Relaxed structures from a DFT study of Au on Si's site next to Ga on Si's site in Si (Fd-3m)

They can include metastable forms and reference structures, such as a clean host or a free molecule. Learned potentials proposed many of the starting structures, and made any amorphous part.

A periodic cell (AuGaSi254, charge -1, net moment 1 μB), relaxed in DD-r2SCAN (8.5% exact exchange):
256
Lattice="-10.8755 10.8755 10.8755 10.8755 -10.8755 10.8755 10.8755 10.8755 -10.8755" pbc="T T T"
Si 9.52 9.522 -9.52
Si 10.893 8.175 -8.159
Si 8.159 10.878 -8.159
Si 9.542 6.825 -6.796
Si 5.445 5.446 -5.436
Si 10.882 5.443 -5.437
Si 8.154 8.162 -5.444
Si 5.435 16.296 -5.423
Si 4.081 4.081 -4.081
Si 9.523 4.081 -4.076
Si 14.952 4.082 -4.073
Si 6.797 6.804 -4.077
Si 12.235 6.799 -4.075
Si 9.506 9.519 -4.085
Si 6.793 12.234 -4.08
Si 4.079 14.941 -4.065
Si 5.441 2.721 -2.722
Si 16.316 2.725 -2.716
Si 2.721 5.439 -2.721
Si 8.154 5.437 -2.72
Si 13.595 5.442 -2.71
Si 5.435 8.159 -2.718
Si 10.859 8.157 -2.731
Si 2.717 10.874 -2.718
Si 8.149 10.876 -2.722
Si 5.438 13.586 -2.71
Si 2.717 16.299 -2.708
Si 9.523 1.357 -1.351
Si 14.956 1.361 -1.359
Si 6.794 4.077 -1.359
Si 12.233 4.072 -1.36
Si 4.075 6.798 -1.359
Si 9.511 6.794 -1.36
Si 6.792 9.515 -1.359
Si 12.206 9.51 -1.371
Si 4.077 12.229 -1.353
Si 9.506 12.231 -1.36
Si 1.362 14.946 -1.351
Si 14.924 6.815 -1.332
Si 10.88 -0.001 0.007
Si 16.313 0.001 0.001
Si 2.715 2.717 -0.009
Si 8.147 2.707 -0.001
Si 13.596 2.719 0.002
Si 5.433 5.436 -0.001
Si 10.854 5.41 -0.003
Si 2.717 8.157 0.001
Si 8.15 8.154 -0.002
Si 13.514 8.156 0.016
Si -0.001 10.873 0.002
Si 5.437 10.874 0.005
Si 10.866 10.872 -0.002
Si 2.719 13.589 0.007
Si 0.012 16.323 -0.001
Si 14.954 -1.358 1.361
Si 6.787 1.349 1.357
Si 1.359 1.36 1.355
Si 12.237 1.36 1.364
Si 17.677 1.362 1.355
Si -1.361 4.079 1.359
Si 4.072 4.074 1.356
Si 9.497 4.059 1.36
Si 14.951 4.08 1.364
Si 1.356 6.793 1.355
Si 6.79 6.792 1.359
Si 12.194 6.763 1.356
Si -1.362 9.518 1.364
Si 4.077 9.516 1.361
Si 9.51 9.503 1.361
Si 1.359 12.232 1.364
Si 6.797 12.235 1.364
Si -1.341 14.972 1.36
Si 4.08 14.957 1.359
Si 1.369 17.682 1.357
Si 5.438 -2.719 2.719
Si 10.871 -2.72 2.721
Si 16.312 -2.718 2.718
Si 2.718 0 2.717
Si 8.152 -0.003 2.72
Si 13.594 0 2.722
Si 0 2.719 2.717
Si 5.419 2.701 2.716
Si 10.872 2.716 2.721
Si 16.316 2.72 2.717
Si -2.721 5.439 2.72
Si 2.716 5.435 2.717
Si 8.115 5.397 2.718
Si 13.589 5.438 2.72
Si 10.789 8.065 2.718
Si -0.001 8.153 2.717
Si 5.436 8.157 2.718
Si -2.72 10.88 2.72
Si 2.719 10.876 2.722
Si 8.157 10.871 2.718
Si 0.003 13.597 2.721
Si 5.439 13.599 2.721
Si 2.722 16.317 2.72
Si -2.679 16.354 2.718
Si 12.151 9.374 4.033
Si 4.08 -4.077 4.083
Si 9.515 -4.082 4.084
Si 14.954 -4.077 4.08
Si 1.368 -1.352 4.083
Si 6.796 -1.362 4.083
Si 12.231 -1.36 4.079
Si 17.67 -1.357 4.073
Si -1.357 1.36 4.079
Si 4.07 1.351 4.083
Si 9.513 1.356 4.079
Si 14.955 1.361 4.077
Si -4.077 4.077 4.082
Si 1.359 4.076 4.079
Si 6.769 4.052 4.08
Si 12.232 4.077 4.079
Si 9.456 6.738 4.084
Si -1.358 6.796 4.082
Si 4.075 6.799 4.073
Si 14.949 6.776 4.108
Si -4.057 9.521 4.108
Si 1.358 9.515 4.077
Si 6.796 9.516 4.08
Si -1.358 12.237 4.079
Si 4.079 12.238 4.079
Si -4.019 15.014 4.084
Si 1.362 14.956 4.079
Si 5.44 -5.434 5.446
Si 2.722 -2.717 5.444
Si 8.153 -2.722 5.446
Si 13.59 -2.72 5.439
Si 0.001 0.003 5.441
Si 5.435 -0.003 5.444
Si 10.872 -0.002 5.44
Si 16.31 0 5.435
Si -2.718 2.717 5.44
Si 2.716 2.717 5.441
Si 8.151 2.712 5.438
Si 13.595 2.717 5.438
Si 0.001 5.436 5.44
Si 5.431 5.44 5.432
Si 10.867 5.428 5.442
Si 8.148 8.149 5.44
Si 13.563 8.132 5.435
Si 2.719 8.159 5.435
Si 10.887 10.828 5.406
Si -5.414 10.907 5.435
Si 0.001 10.875 5.438
Si 5.439 10.879 5.439
Si -2.71 13.603 5.442
Si 2.72 13.597 5.44
Si -2.702 8.159 5.453
Si 6.787 -4.069 6.817
Si 12.23 -4.082 6.797
Si 4.075 -1.357 6.809
Si 9.512 -1.358 6.802
Si 14.951 -1.36 6.796
Si 1.36 1.358 6.806
Si 6.795 1.359 6.801
Si 12.236 1.358 6.796
Si -1.358 4.077 6.802
Si 4.075 4.088 6.79
Si 9.513 4.071 6.8
Si -4.079 6.797 6.796
Si 1.36 6.801 6.795
Si 6.79 6.797 6.799
Si 12.232 6.777 6.812
Si -1.347 9.515 6.81
Si 4.078 9.519 6.796
Si 9.513 9.513 6.794
Si -4.059 12.237 6.811
Si 1.361 12.233 6.796
Si 6.8 12.239 6.797
Si 5.437 2.735 8.144
Si -5.45 8.168 8.132
Si 8.156 -5.437 8.158
Si 5.425 -2.707 8.187
Si 10.869 -2.722 8.16
Si 2.718 0.001 8.171
Si 8.152 -0.001 8.165
Si 0 2.718 8.166
Si 10.879 2.715 8.157
Si -2.72 5.438 8.159
Si 2.718 5.445 8.153
Si 8.157 5.44 8.156
Si 0.008 8.156 8.165
Si 5.435 8.159 8.157
Si 10.873 8.153 8.154
Si -2.705 10.877 8.167
Si 2.72 10.877 8.158
Si 8.155 10.873 8.155
Si 0.003 13.591 8.157
Si 6.79 -6.783 9.525
Si 12.23 -6.803 9.502
Si 9.502 -4.071 9.525
Si 12.232 -1.362 9.516
Si 6.778 -1.33 9.543
Si 4.084 1.388 9.504
Si 9.522 1.361 9.515
Si -4.078 4.078 9.52
Si 1.363 4.088 9.515
Si 6.8 4.083 9.515
Si -6.796 6.803 9.505
Si -1.359 6.796 9.52
Si 4.078 6.802 9.516
Si 9.517 6.799 9.517
Si -4.084 9.514 9.505
Si 1.365 9.517 9.522
Si 6.796 9.519 9.516
Si -6.801 12.233 9.505
Si 8.159 -8.153 10.868
Si 5.427 -5.418 10.889
Si 10.871 -5.441 10.868
Si 8.137 -2.709 10.889
Si 5.438 0.08 10.892
Si -2.718 2.718 10.879
Si 2.722 2.728 10.874
Si 8.184 2.74 10.872
Si -5.439 5.443 10.871
Si 0 5.437 10.879
Si 5.44 5.444 10.874
Si -8.154 8.162 10.867
Si -2.725 8.158 10.871
Si 2.72 8.156 10.88
Si 8.158 8.161 10.875
Si -5.443 10.872 10.867
Ga 4.111 -1.393 12.212
Si 1.368 1.351 12.196
Si 6.831 1.4 12.232
Si -1.353 4.072 12.24
Si 4.091 4.085 12.236
Si -4.078 6.796 12.235
Si 1.359 6.797 12.239
Si 6.802 6.804 12.235
Si -6.797 9.515 12.232
Si -1.363 9.514 12.234
Si 6.78 -4.061 12.264
Si 0.02 2.699 13.585
Si 5.529 2.805 13.593
Si -2.717 5.435 13.596
Si 2.723 5.437 13.593
Si 5.439 -2.721 13.679
Au 2.634 0.084 13.81
Si -1.344 1.344 14.95
Si 4.22 1.443 14.909
Si 1.375 4.063 14.95
Si -4.075 4.079 14.96
Si -2.708 2.711 16.306
Si 2.766 2.707 16.282
Si 0.008 5.427 16.306
Si 4.066 -1.348 17.631
Si 1.377 1.341 17.623
Si -1.358 4.076 17.669
Si 2.72 -0.002 19.013
Si 0.015 2.703 19
Si 1.361 -1.356 20.381
Si -1.354 1.364 20.377
Si 0.001 0.003 21.742

A periodic cell (AuGaSi254, charge +1, net moment 1 μB), relaxed in r2SCAN:
256
Lattice="-10.8885 10.8885 10.8885 10.8885 -10.8885 10.8885 10.8885 10.8885 -10.8885" pbc="T T T"
Si 9.536 9.536 -9.52
Si 10.893 8.177 -8.152
Si 9.525 6.806 -6.802
Si 9.516 12.248 -6.802
Si 12.225 9.518 -6.724
Si 13.601 8.14 -5.425
Si 8.159 8.164 -5.444
Si 5.444 10.888 -5.445
Si 10.847 10.883 -5.414
Si 8.158 13.611 -5.443
Si 14.972 4.082 -4.084
Si 6.8 6.803 -4.085
Si 12.244 6.787 -4.065
Si 4.081 9.528 -4.083
Si 9.498 9.52 -4.06
Si 6.799 12.249 -4.08
Si 4.082 14.972 -4.082
Si 8.169 5.447 -2.729
Si 13.612 5.434 -2.714
Si 5.444 8.166 -2.722
Si 10.884 8.164 -2.718
Si 2.723 10.888 -2.72
Si 8.147 10.888 -2.707
Si 5.44 13.61 -2.721
Si 2.721 16.334 -2.722
Si 6.808 4.082 -1.371
Si 12.252 4.076 -1.356
Si 4.077 6.806 -1.365
Si 9.524 6.802 -1.357
Si 14.964 6.808 -1.361
Si 1.36 9.527 -1.36
Si 6.793 9.525 -1.35
Si 4.081 12.25 -1.358
Si 1.361 14.978 -1.357
Si 6.802 14.969 -1.36
Si 12.24 9.521 -1.349
Si 9.502 12.243 -1.336
Si 0.009 0.012 0.01
Si 2.723 2.741 -0.031
Si 8.207 2.733 -0.04
Si 13.614 2.718 0.001
Si 19.051 2.724 -0.002
Si 5.456 5.449 -0.009
Si 10.895 5.446 -0.001
Si 2.721 8.163 0.003
Si 8.166 8.168 0.001
Si 5.436 10.889 0.007
Si 10.883 10.888 0.009
Si 2.72 13.612 0
Si 8.151 13.613 0.015
Si 0.006 16.344 0.006
Si 5.443 16.331 -0.001
Si 6.864 1.34 1.294
Si 1.345 1.446 1.345
Si 4.076 4.081 1.344
Si 12.254 1.359 1.361
Si 17.691 1.361 1.358
Si 9.536 4.082 1.358
Si 14.969 4.085 1.359
Si 1.362 6.798 1.362
Si 6.805 6.806 1.363
Si 12.25 6.804 1.365
Si -1.361 9.527 1.36
Si 4.079 9.525 1.364
Si 9.524 9.525 1.367
Si 6.796 12.246 1.371
Si 1.358 12.252 1.359
Si -1.357 14.978 1.361
Si 4.081 14.972 1.361
Si 1.369 17.711 1.37
Si 5.539 2.725 2.613
Si 10.895 -2.722 2.721
Si 16.333 -2.723 2.721
Ga 2.654 -0.077 2.655
Si 8.188 0.002 2.711
Si 13.613 -0.001 2.72
Si 19.05 0.001 2.721
Si -0.031 2.741 2.724
Si 10.896 2.724 2.72
Si 16.332 2.722 2.719
Si 2.729 5.434 2.729
Si 8.175 5.447 2.713
Si 13.612 5.444 2.724
Si 0.002 8.163 2.721
Si 5.443 8.166 2.724
Si 10.888 8.165 2.723
Si -2.72 10.888 2.723
Si 2.72 10.888 2.72
Si 8.163 10.887 2.726
Si 0 13.612 2.72
Si 5.439 13.612 2.725
Si -2.722 16.334 2.721
Si 2.721 16.334 2.721
Si 4.082 -4.083 4.082
Si 14.972 -4.083 4.082
Si 6.809 -1.361 4.05
Si 12.253 -1.359 4.081
Si 17.691 -1.361 4.083
Si 9.537 1.361 4.08
Si 14.971 1.362 4.082
Au 4.128 1.487 4.128
Si 1.344 4.081 4.076
Si 6.808 4.074 4.073
Si 12.252 4.085 4.086
Si 17.688 4.084 4.082
Si -1.365 6.806 4.078
Si 4.083 6.803 4.083
Si 9.529 6.804 4.088
Si -4.083 9.528 4.081
Si 1.364 9.525 4.079
Si 6.805 9.524 4.086
Si 12.248 9.526 4.086
Si 4.082 12.248 4.083
Si 9.525 12.247 4.085
Si -1.359 12.25 4.081
Si -4.082 14.972 4.083
Si 1.361 14.973 4.082
Si 6.805 14.97 4.084
Si 10.886 -5.441 5.445
Si 8.169 -2.719 5.449
Si 13.613 -2.718 5.44
Si 10.895 0.003 5.444
Si 8.175 2.723 5.436
Si 13.611 2.722 5.445
Si 5.434 5.428 5.434
Si 10.891 5.446 5.447
Si 16.329 5.443 5.443
Si -2.723 8.166 5.444
Si 2.723 8.166 5.443
Si 8.163 8.161 5.447
Si 13.609 8.166 5.445
Si -5.445 10.888 5.444
Si 0.006 10.889 5.436
Si 5.444 10.886 5.444
Si 10.885 10.885 5.445
Si -2.721 13.61 5.44
Si 2.725 13.612 5.44
Si 8.164 13.609 5.444
Si -0.001 16.331 5.443
Si 5.442 16.332 5.442
Si 5.471 -0.045 5.471
Si 2.613 2.725 5.539
Si -0.009 5.449 5.457
Si 9.523 -6.803 6.801
Si 6.799 -4.078 6.799
Si 12.248 -4.074 6.796
Si 4.05 -1.361 6.808
Si 9.528 -1.354 6.801
Si 6.798 1.38 6.798
Si 12.252 1.363 6.809
Si -1.371 4.082 6.809
Si 4.073 4.074 6.808
Si 9.529 4.085 6.807
Si -4.085 6.803 6.8
Si 1.362 6.806 6.805
Si 6.801 6.792 6.801
Si 12.25 6.809 6.81
Si -1.351 9.525 6.793
Si 4.086 9.524 6.805
Si 9.527 9.524 6.809
Si -4.08 12.249 6.799
Si 1.37 12.246 6.796
Si 6.806 12.249 6.806
Si -1.36 14.969 6.802
Si 1.294 1.34 6.863
Si -2.707 10.888 8.147
Si 8.165 -5.442 8.165
Si 13.61 -5.434 8.153
Si 5.449 -2.719 8.169
Si 10.889 -2.72 8.166
Si 2.711 0.002 8.188
Si 8.165 -0.004 8.166
Si -0.04 2.733 8.207
Si 5.435 2.723 8.175
Si 10.891 2.726 8.168
Si -2.729 5.447 8.169
Si 2.713 5.447 8.175
Si 8.167 5.444 8.167
Si -5.444 8.164 8.159
Si 0.001 8.168 8.166
Si 5.447 8.161 8.164
Si 10.892 8.171 8.174
Si 2.726 10.887 8.163
Si 8.167 10.886 8.167
Si -5.443 13.611 8.158
Si 0.015 13.613 8.152
Si 5.444 13.609 8.164
Si 9.527 -9.523 9.527
Si 6.801 -6.803 9.523
Si 12.245 -6.788 9.506
Si 9.524 -4.079 9.525
Si 6.801 -1.355 9.529
Si 4.08 1.361 9.537
Si 9.525 1.369 9.525
Si 1.358 4.082 9.536
Si 6.806 4.085 9.529
Si -6.802 6.806 9.525
Si -1.357 6.802 9.524
Si 4.087 6.804 9.529
Si 9.53 6.808 9.53
Si -9.52 9.536 9.537
Si -4.06 9.52 9.498
Si 1.367 9.525 9.524
Si 6.808 9.524 9.527
Si -6.802 12.248 9.517
Si -1.336 12.243 9.502
Si 4.085 12.247 9.526
Si -5.414 10.883 10.847
Si 5.445 -5.441 10.887
Si 10.887 -5.445 10.887
Si 2.721 -2.722 10.895
Si 8.166 -2.72 10.889
Si 5.444 0.003 10.896
Si 10.886 -0.001 10.886
Si 2.72 2.724 10.897
Si 8.168 2.726 10.891
Si -0.002 5.446 10.895
Si 5.447 5.446 10.891
Si -8.152 8.177 10.893
Si -2.718 8.164 10.884
Si 2.723 8.165 10.888
Si 8.174 8.171 10.892
Si 0.009 10.888 10.883
Si 5.445 10.885 10.885
Si 9.506 -6.788 12.246
Si 6.796 -4.074 12.248
Si -4.065 6.787 12.244
Si 6.81 6.809 12.25
Si -6.724 9.518 12.225
Si -1.349 9.521 12.24
Si 4.086 9.526 12.248
Si 4.081 -1.359 12.253
Si 1.36 1.359 12.254
Si 6.809 1.363 12.252
Si -1.356 4.076 12.252
Si 4.086 4.085 12.252
Si 1.365 6.804 12.25
Si 8.153 -5.434 13.611
Si 5.44 -2.718 13.613
Si 2.72 -0.001 13.613
Si 0.001 2.718 13.614
Si 5.445 2.722 13.611
Si -2.714 5.434 13.612
Si 2.723 5.444 13.612
Si -5.426 8.14 13.601
Si 4.081 -4.083 14.973
Si 4.082 1.362 14.971
Si 1.359 4.085 14.97
Si -1.362 6.808 14.964
Si 2.719 2.722 16.333
Si 5.443 5.443 16.33
Si 4.082 -1.361 17.691
Si 1.357 1.361 17.691
Si 4.082 4.084 17.689
Si 2.721 0.001 19.05
Si -0.003 2.724 19.051

A periodic cell (AuGaSi254, charge -1, net moment 1 μB), relaxed in r2SCAN:
256
Lattice="-10.8885 10.8885 10.8885 10.8885 -10.8885 10.8885 10.8885 10.8885 -10.8885" pbc="T T T"
Si 9.532 9.533 -9.531
Si 10.905 8.184 -8.169
Si 8.168 10.891 -8.169
Si 9.553 6.833 -6.804
Si 8.164 8.172 -5.45
Si 10.894 5.449 -5.444
Si 5.452 5.452 -5.442
Si 5.441 16.316 -5.429
Si 4.086 4.086 -4.086
Si 9.534 4.086 -4.081
Si 14.97 4.087 -4.078
Si 6.805 6.812 -4.081
Si 12.25 6.807 -4.08
Si 9.517 9.53 -4.09
Si 6.8 12.248 -4.085
Si 4.083 14.959 -4.07
Si 5.447 2.724 -2.725
Si 16.335 2.728 -2.719
Si 2.724 5.446 -2.724
Si 8.164 5.444 -2.723
Si 13.611 5.448 -2.714
Si 5.441 8.169 -2.721
Si 10.872 8.167 -2.734
Si 2.721 10.887 -2.721
Si 8.158 10.889 -2.726
Si 5.444 13.603 -2.714
Si 2.72 16.318 -2.711
Si 9.535 1.359 -1.353
Si 14.973 1.363 -1.361
Si 6.803 4.082 -1.361
Si 12.247 4.077 -1.362
Si 4.08 6.806 -1.361
Si 9.523 6.802 -1.362
Si 6.801 9.527 -1.361
Si 12.221 9.521 -1.372
Si 4.082 12.244 -1.355
Si 9.517 12.245 -1.363
Si 1.363 14.964 -1.352
Si 14.942 6.824 -1.334
Si 10.893 -0.001 0.007
Si 16.332 0.001 0.001
Si 2.718 2.721 -0.009
Si 8.156 2.71 -0.001
Si 13.612 2.722 0.002
Si 5.439 5.443 -0.001
Si 10.867 5.417 -0.003
Si 2.72 8.166 0.001
Si 8.16 8.164 -0.001
Si 13.531 8.166 0.017
Si -0.001 10.886 0.002
Si 5.444 10.887 0.005
Si 10.879 10.886 -0.002
Si 2.723 13.605 0.007
Si 0.012 16.342 -0.001
Si 14.971 -1.36 1.363
Si 1.36 1.361 1.357
Si 6.795 1.351 1.359
Si 12.252 1.361 1.365
Si 17.698 1.364 1.357
Si -1.363 4.084 1.361
Si 4.077 4.078 1.357
Si 9.509 4.064 1.362
Si 14.969 4.085 1.365
Si 1.358 6.801 1.357
Si 6.798 6.8 1.361
Si 12.209 6.772 1.358
Si -1.364 9.529 1.365
Si 4.082 9.527 1.363
Si 9.522 9.515 1.363
Si 1.36 12.247 1.365
Si 6.805 12.25 1.365
Si -1.343 14.99 1.362
Si 4.084 14.975 1.36
Si 1.37 17.703 1.359
Si 5.444 -2.722 2.723
Si 10.884 -2.724 2.724
Si 16.332 -2.721 2.722
Si 2.722 0 2.72
Si 8.162 -0.003 2.723
Si 13.61 -0.001 2.725
Si 0 2.722 2.72
Si 5.426 2.705 2.72
Si 10.885 2.719 2.724
Si 16.335 2.723 2.721
Si -2.724 5.446 2.724
Si 2.719 5.442 2.72
Si 8.125 5.404 2.722
Si 13.606 5.445 2.723
Si 10.804 8.076 2.723
Si -0.001 8.163 2.721
Si 5.443 8.167 2.722
Si -2.723 10.893 2.723
Si 2.722 10.889 2.725
Si 8.167 10.884 2.721
Si 0.003 13.613 2.724
Si 5.445 13.615 2.724
Si 2.725 16.337 2.723
Si -2.682 16.373 2.722
Si 12.168 9.387 4.04
Si 4.085 -4.082 4.087
Si 9.526 -4.087 4.089
Si 14.972 -4.082 4.084
Si 1.369 -1.353 4.087
Si 6.804 -1.364 4.087
Si 12.246 -1.362 4.084
Si 17.691 -1.358 4.078
Si -1.359 1.361 4.084
Si 4.075 1.352 4.087
Si 9.524 1.358 4.083
Si 14.972 1.362 4.082
Si -4.082 4.081 4.087
Si 1.361 4.081 4.084
Si 6.777 4.057 4.084
Si 12.247 4.082 4.084
Si 9.468 6.746 4.088
Si -1.36 6.804 4.087
Si 4.08 6.807 4.078
Si 14.967 6.784 4.112
Si -4.063 9.532 4.112
Si 1.359 9.526 4.082
Si 6.804 9.527 4.084
Si -1.36 12.252 4.084
Si 4.084 12.253 4.084
Si -4.025 15.031 4.088
Si 1.364 14.974 4.083
Si 13.607 -2.724 5.445
Si 0.001 0.002 5.448
Si 10.885 -0.002 5.447
Si 16.329 0 5.442
Si -2.721 2.721 5.446
Si 2.719 2.72 5.448
Si 8.161 2.716 5.445
Si 13.611 2.721 5.444
Si 0.001 5.442 5.446
Si 5.438 5.447 5.438
Si 10.88 5.435 5.448
Si 13.58 8.141 5.442
Si 2.722 8.169 5.442
Si 8.158 8.158 5.446
Si 10.901 10.842 5.413
Si -5.42 10.919 5.442
Si 0.001 10.888 5.444
Si 5.445 10.892 5.445
Si -2.713 13.619 5.448
Si 2.724 13.614 5.447
Si 5.447 -5.441 5.453
Si 2.725 -2.72 5.45
Si 8.162 -2.725 5.453
Si 5.442 -0.003 5.45
Si -2.706 8.169 5.459
Si 6.795 -4.074 6.825
Si 12.245 -4.087 6.805
Si 4.08 -1.359 6.817
Si 9.523 -1.36 6.81
Si 14.969 -1.362 6.804
Si 1.362 1.36 6.814
Si 6.803 1.36 6.809
Si 12.251 1.359 6.804
Si -1.36 4.081 6.81
Si 4.08 4.093 6.798
Si 9.524 4.076 6.808
Si -4.083 6.805 6.804
Si 1.362 6.81 6.803
Si 6.798 6.805 6.807
Si 12.247 6.785 6.82
Si -1.349 9.527 6.818
Si 4.083 9.53 6.804
Si 9.524 9.524 6.802
Si 1.362 12.248 6.804
Si -4.063 12.252 6.819
Si 6.809 12.254 6.805
Si -5.456 8.178 8.142
Si 8.165 -5.444 8.168
Si 5.432 -2.71 8.196
Si 10.882 -2.725 8.169
Si 2.721 0.001 8.181
Si 8.162 -0.001 8.175
Si 0 2.721 8.176
Si 5.443 2.738 8.154
Si 10.891 2.719 8.167
Si -2.723 5.445 8.168
Si 8.166 5.446 8.166
Si 2.722 5.452 8.162
Si 0.008 8.166 8.175
Si 5.441 8.169 8.167
Si 10.886 8.163 8.163
Si -2.708 10.89 8.177
Si 2.723 10.89 8.167
Si 8.165 10.886 8.164
Si 0.003 13.607 8.167
Si 6.798 -6.791 9.536
Si 12.245 -6.811 9.513
Si 9.513 -4.076 9.536
Si 12.247 -1.363 9.528
Si 4.089 1.389 9.516
Si 9.533 1.363 9.527
Si -4.083 4.082 9.531
Si 1.365 4.093 9.526
Si 6.808 4.087 9.527
Si -6.804 6.811 9.517
Si -1.361 6.805 9.531
Si 4.083 6.809 9.528
Si 9.528 6.808 9.528
Si -4.089 9.526 9.517
Si 1.366 9.528 9.533
Si 6.804 9.53 9.528
Si -6.809 12.248 9.516
Si 6.786 -1.332 9.555
Si 8.169 -8.162 10.881
Si 5.434 -5.425 10.902
Si 10.884 -5.447 10.881
Si 8.147 -2.712 10.902
Si 5.444 0.079 10.906
Si -2.721 2.721 10.892
Si 2.724 2.731 10.886
Si 8.193 2.743 10.886
Si -5.446 5.449 10.884
Si 0 5.443 10.892
Si 5.447 5.45 10.887
Si -8.163 8.172 10.88
Si -2.728 8.167 10.884
Si 2.723 8.166 10.893
Si 8.168 8.171 10.888
Si -5.45 10.885 10.88
Ga 4.113 -1.391 12.23
Si 1.369 1.353 12.21
Si 6.838 1.401 12.246
Si -4.083 6.804 12.25
Si 6.81 6.812 12.25
Si -6.805 9.527 12.247
Si -1.365 9.526 12.249
Si 6.788 -4.066 12.278
Si -1.355 4.077 12.254
Si 4.095 4.089 12.251
Si 1.361 6.805 12.254
Si 0.02 2.702 13.6
Si 5.534 2.806 13.611
Si -2.721 5.442 13.612
Si 2.726 5.443 13.609
Si 5.445 -2.723 13.693
Au 2.639 0.083 13.818
Si 4.223 1.442 14.928
Si -1.346 1.346 14.967
Si -4.08 4.084 14.977
Si 1.376 4.068 14.967
Si -2.711 2.714 16.325
Si 2.768 2.709 16.301
Si 0.008 5.433 16.325
Si 1.379 1.343 17.645
Si 4.072 -1.35 17.653
Si -1.36 4.081 17.69
Si 2.723 -0.002 19.036
Si 0.015 2.706 19.023
Si 1.362 -1.358 20.405
Si -1.356 1.365 20.402
Si 0.001 0.003 21.768
